DFT results

When Sn substituting for Sb (next to 2 Ga and 2 In) in InGa4P2Sb3 (Cm) (1 in 9) is calculated with r2SCAN meta-GGA, the substitution energy E_sub is 0.61 eV. We ran r2SCAN meta-GGA on the point defect In_Sn in tetragonal Ag6SbSn (#123) (substituted fraction x = 1/4) and found that its a-axis lattice constant is 4.233 angstrom, its unit-cell edge length c is 8.509 angstrom, its average bond length at the dopant site (12 nearest neighbors) is 2.969 angstrom and its lattice volume change on a per-atom basis is -0.293 %. When the neutral point defect V_La (next to 1 Ag and 1 O) in tetragonal Ag2La4O (#139) (cell size N_atoms = 35) is calculated with HSE06 hybrid DFT, the electronic DOS in a window of about ±0.4 eV centered on the Fermi energy is 0.703 states/eV per atom. We ran r2SCAN+SOC on HfZr4C4 (I4/m) and found that its electronic DOS in a window of about ±0.2 eV centered on the Fermi energy is 0.249 states/eV per atom. We ran r2SCAN+rVV10 on the neutral point defect V_Se (site 2 of 3) in monoclinic PdSe6Ta2 (#12) (cell size N_atoms = 27) and found that its mean radial shift ⟨Δr⟩ of the defect's first neighbours (negative if inward) is -0.017 angstrom and its maximum host-atom displacement is 0.334 angstrom. When the (100) surface of CeZn2Al2 (I4/mmm) (6.2 Å film) is calculated with DFT (PBEsol) (remark: doubtful), the electronic DOS in a window of about ±0.2 eV centered on the Fermi energy is 2.104 states/eV per atom, the spin polarization ratio near the Fermi energy is 31.47 % and the largest atomic spin magnetic moment is 0.803 Bohr magnetons. When the point defect Al_Mg in hexagonal Mg3Zr4 (#176) (substituted fraction x = 1/12) is calculated with DFT (PBEsol), the electronic DOS in a window of about ±0.4 eV centered on the Fermi energy is 0.848 states/eV per atom. We ran GFN1-xTB (tight binding) on Br substituting for Se (6-fold site) in Nb3Se4 (P63/m) (1 in 24) and found that its electronic DOS in a window of about ±0.4 eV centered on the Fermi energy is 0.978 states/eV per atom. When the point defect Ge_Si in cubic barium disilicide (substituted fraction x = 1/32) is calculated with optB88-vdW (remark: doubtful: it includes the strain energy of another functional's geometry), the substitution energy E_sub is -0.19 eV. When the point defect B_Si (site 2 of 2) in tetragonal P4PdSi3 (#121) (substituted fraction x = 1/12) is calculated with HSE06 hybrid DFT, the calculated maximum bandgap in the neighbourhood of the Fermi energy is 0.808 eV and the calculated E_gap (HOMO-LUMO) is 0.000 eV. We ran vdW-DF-C09 on the point defect S_O (site 3 of 3) in rhombohedral Cr2O11Ta2 (#166) (substituted fraction x = 1/22) (remark: doubtful: it includes the strain energy of another functional's geometry) and found that its substitution energy E_sub is 2.27 eV. We ran r2SCAN meta-GGA on the point defect Fe_Cr in tetragonal Cr4KO8 (#87) (12.5% Fe doping) (remark: doubtful: the run may have ended in a false, metastable or unconverged electronic or spin state) and found that its average bond length at the dopant site (6 nearest neighbors) is 1.896 angstrom and its lattice volume change on a per-atom basis is -0.703 %.